Computed values

formula; case; theory; remark; result
an O vacancy with added Cl near the interface of amorphous SiO2 on amorphous InGaZnO4 (model 2); 1.3 Å into the amorphous InGaZnO4 from interface 2; r2SCAN meta-GGA; "one site in one model; a lower structure may be missing; not checked against measurements"; "binding energy (positive if bound) relative to a free Cl atom (Fermi level at the VBM of amorphous InGaZnO4) 1.49 eV; binding energy (positive if bound) relative to a free Cl atom (Fermi level at mid-gap of amorphous InGaZnO4) 2.25 eV; binding energy (positive if bound) relative to a free Cl atom (Fermi level at the CBM of amorphous InGaZnO4) 3.00 eV"
an O vacancy with added Cl near the interface of amorphous HfO2 on amorphous In2O3; 6.5 Å into the amorphous In2O3 from interface 1; r2SCAN meta-GGA; "one site in one model; not checked against measurements"; binding energy (positive if bound) relative to a free Cl atom (charge +1 before and after) 4.09 eV